First-principles data

We ran r2SCAN on GaRhMg₃ (Pmmn) and found that its electron occupation of the 4d subshell per rhodium atom is 8.9, its centroid of the occupied Rh 4d PDOS (EF = 0) is -2.33 eV, its electron occupation of the 4s subshell per gallium atom is 1.5, its centroid of the occupied Ga 4s PDOS (EF = 0) is -6.76 eV, its electron occupation of the 4p subshell per gallium atom is 3.4 and its centroid of the occupied Ga 4p PDOS (EF = 0) is -2.52 eV.